First-principles data

Hf1 In2 Rh8 Ti5 (P2/m)
functional: HSE06
remark: doubtful: it includes the strain energy of another functional's geometry
formation energy referenced to the R3̄m phases of Hf₃Rh₄In and Ti₃Rh₄In: 17.91 meV atom⁻¹